At the harmonic transition-state theory on rev-vdW-DF2 level, the reaction cyclo[CCHCHCHCHCH]* → cyclo[CCCHCHCHCH]* + H* on Rh(100) (remark: this method missed its lab check on barriers) shows a log10 kf(200 °C) in s⁻¹ of 9.1, a log10 kf(300 °C) in s⁻¹ of 9.9, a log10 kf(400 °C) in s⁻¹ of 10.4 and a log10 of the reverse rate coefficient in s⁻¹ per surface site at 300 °C, for unit coverages of the reacting species of 8.1. At the harmonic transition-state theory on rev-vdW-DF2 level, Ir(C2H5)(CO)3* dissociation into Ir(CO)3* and C2H5* on Ir(111) (remark: this method missed its lab check on barriers; a ligand is bound by another atom than usual) shows a log10 kf(200 °C) in s⁻¹ of 1.9, a log10 kf(300 °C) in s⁻¹ of 3.7 and a log10 kf(400 °C) in s⁻¹ of 5.0.